Computed values

MFM capacitor at V = 0 (film: Pca21 Hf0.5Zr0.5O2 (001), both electrodes: TiN (111) with Ti termination), 8 cation planes thick, ordered alloy, rock-salt TiN strained to fit the film, abrupt single-domain model, polarization counted from cubic fluorite, with Sc in place of all the outermost cations and 1/2 O removed for each outermost cation at its top interface, polarized toward the top interface / PBEsol on r²SCAN+rVV10 geometries (remark: the same calculation in HSE06 missed its lab check; a band edge may be pinned at the Fermi level; electrons in the film probably pin an interface's barrier; the film became distorted at an interface) / EC − EF at the interface that the polarisation points away from: 0.68 eV / Φn (P pointing toward the interface): 0.31 eV / p-type SBH (polarization away from the interface): 3.34 eV / hole barrier Φh at the interface with positive bound polarization charge: 3.71 eV
a shorted capacitor of wurtzite Al0.67Sc0.33N (0001) between Mo(110) electrodes, 8 cation planes thick, ordered alloy with zigzag chains of the rarer cation, bcc Mo strained to fit the film, abrupt single-domain model, with 1/3 N removed and 1/3 O added for each outermost cation at its top interface, polarized toward the top interface / HSE06 band edges on the r²SCAN+rVV10 line-up (remark: this method missed its lab check) / EC − EF at the interface that the polarisation points away from: 1.35 eV / Φn (P pointing toward the interface): 1.20 eV / p-type SBH (polarization away from the interface): 2.84 eV / hole barrier Φh at the interface with positive bound polarization charge: 2.99 eV
capacitor stack at 0 V (film: wurtzite AlN (0001), both electrodes: Ru (0001)), 8 cation planes thick, hcp Ru strained to fit the film, abrupt single-domain model, with 1/3 N added for each outermost cation at its top interface, polarized away from the top interface / PBEsol with a finer k-mesh on r²SCAN+rVV10 geometries (remark: the same calculation in HSE06 missed its lab check) / EC − EF at the interface that the polarisation points away from: 2.03 eV / Φn (P pointing toward the interface): 2.68 eV / p-type SBH (polarization away from the interface): 2.22 eV / hole barrier Φh at the interface with positive bound polarization charge: 1.56 eV
shorted metal-ferroelectric-metal structure of Pca2_1 Hf0.5Zr0.5O2(001) with W(110) as top and bottom electrodes, 8 cation planes, ordered alloy film, bcc W strained in-plane to the film, monodomain with abrupt interfaces, P from cubic fluorite, top electrode's first atomic layer swapped entirely for Ru, up-polarized (toward the top interface) / PBEsol with a finer k-mesh on r²SCAN+rVV10 geometries (remark: the same calculation in HSE06 missed its lab check; an electrode reconstructed) / EC − EF at the interface that the polarisation points away from: 1.37 eV / Φn (P pointing toward the interface): 2.18 eV / p-type SBH (polarization away from the interface): 2.70 eV / hole barrier Φh at the interface with positive bound polarization charge: 1.88 eV
Ni(001)/P4mm-PbZr0.5Ti0.5O3(001)/Ni(001) junction in short circuit, 16 cation planes thick, ending in (Zr,Ti)O2 below and PbO above, ordered alloy, fcc Ni strained to fit the film, single domain, polarized toward the top interface / HSE06 band edges on the r²SCAN+rVV10 line-up (remark: this method missed its lab check) / EC − EF at the interface that the polarisation points away from: 1.79 eV / Φn (P pointing toward the interface): 1.33 eV / p-type SBH (polarization away from the interface): 1.75 eV / hole barrier Φh at the interface with positive bound polarization charge: 2.21 eV
short-circuited CoSi2(111)/wz-Zn0.67Mg0.33O(0001)/CoSi2(111) heterostructure with each electrode terminated by its Si plane, 8 cation planes thick, ordered alloy with zigzag chains of the rarer cation, fluorite-type CoSi2 strained to fit the film, single domain / r²SCAN+rVV10 (remark: the same calculation in HSE06 missed its lab check; an electrode reconstructed; an interface reacted; a band edge is near the Fermi level in r2SCAN+rVV10, so carriers may spill into the film) / EC − EF at the interface that the polarisation points away from: -0.27 eV / Φn (P pointing toward the interface): 0.16 eV / p-type SBH (polarization away from the interface): 2.40 eV / hole barrier Φh at the interface with positive bound polarization charge: 1.98 eV
a shorted capacitor of tetragonal (P4mm) KNbO3 (001) between TiN(001) electrodes, 17 cation planes thick, ending in KO, rock-salt TiN strained to fit the film, started as one domain, polarity named as it started / TASK on r²SCAN+rVV10 geometries (remark: the same calculation in HSE06 missed its lab check; the electrode is strained by up to 6.0%; the film split into two opposed domains, so its polarization and field are only means; carriers spilled into the film in r2SCAN+rVV10, so barriers and fields reflect a pinned band edge, not the interface; rough, as the potential in the film isn't linear) / EC − EF at the interface that the polarisation points away from: -0.46 eV / Φn (P pointing toward the interface): -0.44 eV / p-type SBH (polarization away from the interface): 2.87 eV / hole barrier Φh at the interface with positive bound polarization charge: 2.85 eV
shorted metal-ferroelectric-metal structure of Pca2_1 HfO2(111) with Re(0001) as top and bottom electrodes, 6 cation layers, hexagonal close-packed Re strained into lattice match with the film, sharp-interface monodomain model, P relative to Fm-3m fluorite / PBEsol on r²SCAN+rVV10 geometries (remark: the same calculation in HSE06 missed its lab check) / EC − EF at the interface that the polarisation points away from: 1.65 eV / Φn (P pointing toward the interface): 1.83 eV / p-type SBH (polarization away from the interface): 2.71 eV / hole barrier Φh at the interface with positive bound polarization charge: 2.53 eV
V(001)/P4mm-PbZr0.5Ti0.5O3(001)/V(001) junction in short circuit, 17 cation planes thick, ending in (Zr,Ti)O2, ordered alloy, bcc V strained to fit the film, abrupt single-domain model / HSE06 band edges on the r²SCAN+rVV10 line-up (remark: this method missed its lab check; the electrode is strained by up to 5.3%; carriers spilled into the film in r2SCAN+rVV10, so barriers and fields reflect a pinned band edge, not the interface; electrons in the film probably pin an interface's barrier) / EC − EF at the interface that the polarisation points away from: 0.35 eV / Φn (P pointing toward the interface): 0.10 eV / p-type SBH (polarization away from the interface): 3.17 eV / hole barrier Φh at the interface with positive bound polarization charge: 3.42 eV
shorted metal-ferroelectric-metal structure of Pca2_1 ZrO2(111) with Ru(0001) as top and bottom electrodes, 6 cation planes thick, hcp Ru strained to fit the film, abrupt single-domain model, polarization counted from cubic fluorite, with 1 O added for each outermost cation at its top interface, polarized away from the top interface / RPBE on r²SCAN+rVV10 geometries (remark: the same calculation in HSE06 missed its lab check) / EC − EF at the interface that the polarisation points away from: 2.17 eV / Φn (P pointing toward the interface): 1.72 eV / p-type SBH (polarization away from the interface): 1.75 eV / hole barrier Φh at the interface with positive bound polarization charge: 2.20 eV
short-circuited TiN(111)/wz-Al0.67Sc0.33N(0001)/TiN(111) heterostructure with each electrode terminated by its Ti plane, 8 cation planes thick, ordered alloy with zigzag chains of the rarer cation, rock-salt TiN strained to fit the film, single domain, with Mg in place of all the outermost cations at its top interface, polarized toward the top interface / LDA on r²SCAN+rVV10 geometries (remark: the same calculation in HSE06 missed its lab check; the electrode is strained by up to 5.6%; an interface reacted) / EC − EF at the interface that the polarisation points away from: 0.35 eV / Φn (P pointing toward the interface): 0.85 eV / p-type SBH (polarization away from the interface): 2.36 eV / hole barrier Φh at the interface with positive bound polarization charge: 1.86 eV
wurtzite-phase Al0.67Sc0.33N(0001) layer between two platinum (111) contacts held at the same potential, 8 cation planes, zigzag-chain alloy, strained fcc platinum electrodes, atomically sharp interfaces, single domain, Ti interlayer substituting the first metal plane of the top electrode, polarization pointing away from the top electrode / HSE06 band edges on the r²SCAN+rVV10 line-up (remark: this method missed its lab check; an electrode reconstructed) / EC − EF at the interface that the polarisation points away from: 0.88 eV / Φn (P pointing toward the interface): 2.61 eV / p-type SBH (polarization away from the interface): 3.46 eV / hole barrier Φh at the interface with positive bound polarization charge: 1.72 eV
shorted metal-ferroelectric-metal structure of Pca2_1 HfO2(111) with Ru(0001) as top and bottom electrodes, 6 cation planes thick, hcp Ru strained to fit the film, abrupt single-domain model, polarization counted from cubic fluorite, with 1/2 H added for each outermost cation at its top interface, polarized toward the top interface / RPBE on r²SCAN+rVV10 geometries (remark: the same calculation in HSE06 missed its lab check) / EC − EF at the interface that the polarisation points away from: 1.95 eV / Φn (P pointing toward the interface): 2.07 eV / p-type SBH (polarization away from the interface): 2.61 eV / hole barrier Φh at the interface with positive bound polarization charge: 2.50 eV
wurtzite-phase Al0.67Sc0.33N(0001) layer between two gold (001) contacts held at the same potential, 8-cation-layer monodomain film, zigzag-chain ordering of the minority cation, abrupt interfaces, face-centered cubic gold strained to match / TASK on r²SCAN+rVV10 geometries (remark: the same calculation in HSE06 missed its lab check) / EC − EF at the interface that the polarisation points away from: 2.53 eV / Φn (P pointing toward the interface): 1.85 eV / p-type SBH (polarization away from the interface): 1.21 eV / hole barrier Φh at the interface with positive bound polarization charge: 1.88 eV
a shorted capacitor of tetragonal (P4mm) KNbO3 (001) between Rh-ended RhAl(001) electrodes, 16 cation planes thick, ending in NbO2 below and KO above, CsCl-type RhAl strained to fit the film, abrupt single-domain model, polarized toward the top interface / TASK on r²SCAN+rVV10 geometries (remark: the same calculation in HSE06 missed its lab check; the electrode is strained by up to 5.6%; sensitive to the k-mesh; carriers spilled into the film in r2SCAN+rVV10, so barriers and fields reflect a pinned band edge, not the interface) / EC − EF at the interface that the polarisation points away from: 0.09 eV / Φn (P pointing toward the interface): -0.24 eV / p-type SBH (polarization away from the interface): 2.35 eV / hole barrier Φh at the interface with positive bound polarization charge: 2.68 eV
shorted metal-ferroelectric-metal structure of Pca2_1 Hf0.5Zr0.5O2(001) with Mo(110) as top and bottom electrodes, 8 cation monolayers, chemically ordered alloy, epitaxially strained bcc Mo, ideal abrupt monodomain, nonpolar reference cubic fluorite, Pt substituted for the electrode metal in the plane next to the film at the top interface, P pointing toward the bottom, away from the top interface / RPBE on r²SCAN+rVV10 geometries (remark: the same calculation in HSE06 missed its lab check; an electrode reconstructed) / EC − EF at the interface that the polarisation points away from: 1.98 eV / Φn (P pointing toward the interface): 1.31 eV / p-type SBH (polarization away from the interface): 2.13 eV / hole barrier Φh at the interface with positive bound polarization charge: 2.81 eV
capacitor stack at 0 V (film: wurtzite ZnO (0001), both electrodes: Zr (0001)), 8 cation planes thick, hcp Zr strained to fit the film, single domain / LDA on r²SCAN+rVV10 geometries (remark: the same calculation in HSE06 missed its lab check; an interface reacted; sensitive to the k-mesh; a band edge is near the Fermi level in r2SCAN+rVV10, so carriers may spill into the film) / EC − EF at the interface that the polarisation points away from: -0.42 eV / Φn (P pointing toward the interface): -0.45 eV / p-type SBH (polarization away from the interface): 1.18 eV / hole barrier Φh at the interface with positive bound polarization charge: 1.20 eV
MFM capacitor at 0 V (ferroelectric: Pca21 Hf0.5Zr0.5O2 (111), both electrodes: Ir (111)), 6 cation planes thick, ordered alloy, fcc Ir strained to fit the film, abrupt single-domain model, polarization counted from cubic fluorite, with 1 O removed for each outermost cation at its top interface, polarized away from the top interface / HSE06 band edges on the r²SCAN+rVV10 line-up (remark: this method missed its lab check) / EC − EF at the interface that the polarisation points away from: 2.05 eV / Φn (P pointing toward the interface): 2.61 eV / p-type SBH (polarization away from the interface): 3.69 eV / hole barrier Φh at the interface with positive bound polarization charge: 3.12 eV
wurtzite Al0.67Sc0.33N(0001) grown on Pt(111) and capped with Au(111), under short-circuit conditions, 8 cation planes thick, ordered alloy with zigzag chains of the rarer cation, fcc Pt and fcc Au strained to fit the film, abrupt single-domain model, polarized away from the top interface / HSE06 band edges on the r²SCAN+rVV10 line-up (remark: this method missed its lab check) / EC − EF at the interface that the polarisation points away from: 2.64 eV / Φn (P pointing toward the interface): 2.45 eV / p-type SBH (polarization away from the interface): 1.51 eV / hole barrier Φh at the interface with positive bound polarization charge: 1.70 eV
Pt(001)/P4mm-BaTiO3(001)/Pt(001) junction in short circuit, 17 cation planes, TiO2 termination, platinum (fcc) strained to fit the film, abrupt single-domain model, hafnium replacing every outermost cation at the top interface, polarization pointing to the top / PBEsol on r²SCAN+rVV10 geometries (remark: the same calculation in HSE06 missed its lab check; a band edge may be pinned at the Fermi level) / EC − EF at the interface that the polarisation points away from: 0.24 eV / Φn (P pointing toward the interface): 0.41 eV / p-type SBH (polarization away from the interface): 1.58 eV / hole barrier Φh at the interface with positive bound polarization charge: 1.42 eV
a shorted capacitor of wurtzite ZnO (0001) between N-ended MoN(0001) electrodes, 8 cation planes thick, NiAs-type MoN strained to fit the film, abrupt single-domain model / HSE06 band edges on the r²SCAN+rVV10 line-up (remark: this method missed its lab check; an electrode reconstructed; carriers spilled into the film in r2SCAN+rVV10, so barriers and fields reflect a pinned band edge, not the interface) / EC − EF at the interface that the polarisation points away from: 1.86 eV / Φn (P pointing toward the interface): 1.36 eV / p-type SBH (polarization away from the interface): 0.70 eV / hole barrier Φh at the interface with positive bound polarization charge: 1.20 eV
shorted metal-ferroelectric-metal structure of Pca2_1 HfO2(001) with W(110) as top and bottom electrodes, 8 cation planes thick, bcc W strained to fit the film, abrupt single-domain model, polarization counted from cubic fluorite, with 1/2 O added for each outermost cation at its top interface, polarized toward the top interface / TASK on r²SCAN+rVV10 geometries (remark: the same calculation in HSE06 missed its lab check) / EC − EF at the interface that the polarisation points away from: 2.30 eV / Φn (P pointing toward the interface): 2.63 eV / p-type SBH (polarization away from the interface): 3.55 eV / hole barrier Φh at the interface with positive bound polarization charge: 3.22 eV
a shorted capacitor of polar (Pca21) Hf0.5Zr0.5O2 (001) between O-ended IrO2(100) electrodes, 8 cation planes thick, ordered alloy, rutile IrO2 strained to fit the film, abrupt single-domain model, polarization counted from cubic fluorite, with 1/2 O added and 1/2 H added for each outermost cation at its top interface, polarized toward the top interface / LDA on r²SCAN+rVV10 geometries (remark: the same calculation in HSE06 missed its lab check; sensitive to spin) / EC − EF at the interface that the polarisation points away from: 3.06 eV / Φn (P pointing toward the interface): 3.18 eV / p-type SBH (polarization away from the interface): 0.94 eV / hole barrier Φh at the interface with positive bound polarization charge: 0.82 eV
a shorted capacitor of polar (Pca21) ZrO2 (001) between Ti-ended TiN(111) electrodes, 8 cation planes thick, rock-salt TiN strained to fit the film, abrupt single-domain model, polarization counted from cubic fluorite, with 1 O added for each outermost cation at its top interface, polarized toward the top interface / TASK on r²SCAN+rVV10 geometries (remark: the same calculation in HSE06 missed its lab check) / EC − EF at the interface that the polarisation points away from: 1.16 eV / Φn (P pointing toward the interface): 1.40 eV / p-type SBH (polarization away from the interface): 4.00 eV / hole barrier Φh at the interface with positive bound polarization charge: 3.76 eV